HSE06 gives Zr4Ag3Pt5Sn4 [P-43m] (remark: doubtful: it includes the strain energy of another functional's geometry) a ΔH_f of -0.67 eV/atom.
HLE17 gives KNaTlPO4 [I-4] (remark: doubtful) a hole conductivity effective mass (directional harmonic mean) of 2.041 m0.
r²SCAN predicts that Sr2Zn3Ga4Sn [P-4m2] has an atomic volume of 21.3 Å³/atom.
HSE06 gives Co4Sc5Ge [P4/mmm] (using the Sc5Co4Sn cell parameters) (remark: doubtful: it relaxed to a cell whose proportions differ from the given one's by over 8%) a density of states within about 0.2 eV of the Fermi energy of 0.292 states/eV per atom.